Compound; Case; Functional; Remark; O 1s BE shift vs. mean O BE of the defect-free film [eV]
InGaZnO4 (amorphous); "O atom (of a hydroxyl; neighbours Ga at 1.96 Å (which has 4 O), Zn at 2.03 Å (4 O), Zn at 2.32 Å (4 O); H at 0.974 Å; 0.97 Å from the defect) at an O vacancy holding two H (charge +2; as one H on metal and a hydroxyl; the missing O was bonded to 1 Ga and 3 Zn; nearest metals Zn at 1.8 Å, Zn at 1.9 Å, Zn at 2.7 Å, Ga at 3.1 Å and In at 3.4 Å)"; HSE06 ΔSCF on r2SCAN geometries; "a learned potential made the glass; without the cell's charged background, about 0.2 eV higher per unit of positive charge"; 2.01